First-principles data

In experiments on Ti (P63/mmc), the longitudinal speed of sound is 6260 m/s (293 K), the transverse speed of sound is 3.12 km/s and the Debye temperature is 425 K (calorimetric, low-temperature specific heat). Calculations on Ti in Fm-3m with CHGNet 0.3.0 (machine-learned potential) yield a speed of sound (longitudinal, polycrystalline) of 4.481 km s⁻¹, a transverse elastic wave velocity in the polycrystal of 1.152 km s⁻¹ and an elastic Debye temperature θ_D of 151.0 K.
With PBEsol, we obtain for Ni5Co6Ir in Cmmm, no. 65 a speed of sound (longitudinal, polycrystalline) of 6.137 km s⁻¹, a transverse elastic wave velocity in the polycrystal of 3.376 km s⁻¹ and an elastic Debye temperature θ_D of 507.2 K.
With SevenNet-0 (machine-learned potential), we obtain for SnFe4Co8Si3 in Pm-3m, no. 221 a speed of sound (longitudinal, polycrystalline) of 5.982 km s⁻¹, a transverse elastic wave velocity in the polycrystal of 2.355 km s⁻¹ and an elastic Debye temperature θ_D of 350.4 K.
Calculations on Pt3Si in Pm-3m, no. 221 with MACE-MPA-0 (machine-learned potential) yield a speed of sound (longitudinal, polycrystalline) of 4.465 km s⁻¹, a transverse elastic wave velocity in the polycrystal of 1.985 km s⁻¹ and an elastic Debye temperature θ_D of 271.8 K.
Calculations on Ni7LaO12 in Im-3, no. 204 with CHGNet 0.3.0 (machine-learned potential) yield a speed of sound (longitudinal, polycrystalline) of 5.394 km s⁻¹, a transverse elastic wave velocity in the polycrystal of 2.134 km s⁻¹ and an elastic Debye temperature θ_D of 336.5 K.
With PBEsol, we obtain for Ni3Pd3FeMn in C2/m, no. 12 a speed of sound (longitudinal, polycrystalline) of 5.688 km s⁻¹, a transverse elastic wave velocity in the polycrystal of 3.061 km s⁻¹ and an elastic Debye temperature θ_D of 437.9 K.
With PBEsol, we obtain for Pd2Sc in Fd-3m, no. 227 a speed of sound (longitudinal, polycrystalline) of 5.235 km s⁻¹, a transverse elastic wave velocity in the polycrystal of 2.643 km s⁻¹ and an elastic Debye temperature θ_D of 344.6 K.
Calculations on SnSr3S in Pm-3m, no. 221 with PBEsol yield a speed of sound (longitudinal, polycrystalline) of 4.130 km s⁻¹, a transverse elastic wave velocity in the polycrystal of 2.480 km s⁻¹ and an elastic Debye temperature θ_D of 250.4 K.
Calculations on Sn4Ca2Eu in Immm, no. 71 with r2SCAN yield a speed of sound (longitudinal, polycrystalline) of 3.338 km s⁻¹, a transverse elastic wave velocity in the polycrystal of 1.739 km s⁻¹ and an elastic Debye temperature θ_D of 184.7 K.
Calculations on W2Ta in Fd-3m, no. 227 with PET-OMat-S (machine-learned potential) yield a speed of sound (longitudinal, polycrystalline) of 4.563 km s⁻¹, a transverse elastic wave velocity in the polycrystal of 2.244 km s⁻¹ and an elastic Debye temperature θ_D of 288.6 K.
Calculations on TbNaCs2Cl6 in Fm-3m, no. 225 with PET-OMat-S (machine-learned potential) yield a speed of sound (longitudinal, polycrystalline) of 3.111 km s⁻¹, a transverse elastic wave velocity in the polycrystal of 1.778 km s⁻¹ and an elastic Debye temperature θ_D of 184.1 K.
With PBEsol, we obtain for Nb3TiSi2Sn2 in P-3m1, no. 164 (P-3m1 order with 20% unlike pairs) a speed of sound (longitudinal, polycrystalline) of 5.468 km s⁻¹, a transverse elastic wave velocity in the polycrystal of 2.856 km s⁻¹ and an elastic Debye temperature θ_D of 359.3 K.
Calculations on PbNbS3 in Pm-3m with PET-MAD-S 1.6 (machine-learned potential) yield a speed of sound (longitudinal, polycrystalline) of 4.723 km s⁻¹, a transverse elastic wave velocity in the polycrystal of 2.059 km s⁻¹ and an elastic Debye temperature θ_D of 244.2 K.
With PET-OMat-S (machine-learned potential), we obtain for CoTi7 in Im-3m, no. 229 a speed of sound (longitudinal, polycrystalline) of 5.096 km s⁻¹, a transverse elastic wave velocity in the polycrystal of 1.878 km s⁻¹ and an elastic Debye temperature θ_D of 252.0 K.
With PET-MAD-S 1.6 (machine-learned potential), we obtain for Cd2NF in Fd-3m, no. 227 a speed of sound (longitudinal, polycrystalline) of 4.297 km s⁻¹, a transverse elastic wave velocity in the polycrystal of 1.939 km s⁻¹ and an elastic Debye temperature θ_D of 267.7 K.
Calculations on PbO in Fm-3m, no. 225 (on the lattice of BaO) with PET-OMat-S (machine-learned potential) yield a speed of sound (longitudinal, polycrystalline) of 2.652 km s⁻¹, a transverse elastic wave velocity in the polycrystal of 1.450 km s⁻¹ and an elastic Debye temperature θ_D of 171.5 K.